Simulation summary

Formula  Space group  System  Method  Computed widest band gap in the vicinity of the Fermi level [eV]  Computed energy gap between occupied and unoccupied states [eV]
In4Al3PAs6  R3m  Sn atom occupying an In lattice site (site 1 of 4), 1 out of 12  HSE06 hybrid DFT  0.785  0.000